| formula | symmetry | functional | mixing energy relative to BaAu2AlSn and SrAu2AlSn in the P4/nmm structure [meV atom⁻¹] |
|---|---|---|---|
| Al4Au8BaSn4Sr3 | I4mm | DFT-r2SCAN | 0.534 |
| Al4Au8Ba3Sn4Sr | I4mm | SOGGA11 | -0.114 |